Computed values

1. Ni8Au [I4/mmm]: r²SCAN+SOC magnetic anisotropy constant 0.074 MJ/m³, magnetic anisotropy energy 0.0059 meV per magnetic atom
2. cubic Cr4AlCuTe8 [F-43m]: r²SCAN+SOC magnetic anisotropy constant -0.11 MJ/m³, magnetic anisotropy energy -0.061 meV per magnetic atom
3. MnMoF6 [R-3]: r²SCAN+SOC magnetic anisotropy constant -4.52 MJ/m³, magnetic anisotropy energy -1.6 meV per magnetic atom
4. tetragonal Rh2CoMgN [P4/mmm]: r²SCAN+SOC magnetic anisotropy constant 0.96 MJ/m³, magnetic anisotropy energy 0.37 meV per magnetic atom
5. tetragonal MnHf2Si2 [P4/mbm]: r²SCAN+SOC magnetic anisotropy constant 1.20 MJ/m³, magnetic anisotropy energy 0.61 meV per magnetic atom, magnetic anisotropy field 8.1 T, magnetic hardness parameter 3.32, bound on the energy product 27 kJ/m³
6. tetragonal ZnPtNi2 [P4/mmm]: r²SCAN+SOC magnetic anisotropy constant -0.72 MJ/m³, magnetic anisotropy energy -0.11 meV per magnetic atom
7. hexagonal RhFe3Nb2 [P6_3/mmc]: r²SCAN+SOC magnetic anisotropy constant -0.92 MJ/m³, magnetic anisotropy energy -0.16 meV per magnetic atom
8. monoclinic Gd2SrF8 [C2/m]: r²SCAN+SOC magnetic anisotropy constant 0.20 MJ/m³, magnetic anisotropy energy 0.095 meV per magnetic atom